DFT results

| Formula | Space group | System | Method | Remark | Lowest principal component of the activation elastic dipole tensor, transition state minus the orientation average of the ground state (positive if the crystal expands) [eV] | Middle eigenvalue of ΔP = P_saddle − ⟨P_ground state⟩, with ⟨ ⟩ the average over orientations (positive for lattice expansion) [eV] | max. principal value of the migration dipole tensor, transition state minus orientational average of the ground state (> 0 for expansion) [eV] |
|---|---|---|---|---|---|---|---|
| 4H-SiC | P63mc | Cl migration by the interstitial mechanism, path: the lowest for long-range travel within one plane, charge -1 | r²SCAN | a rival form or path lies close; not checked against measurements | -2.5 | -1.6 | 9.8 |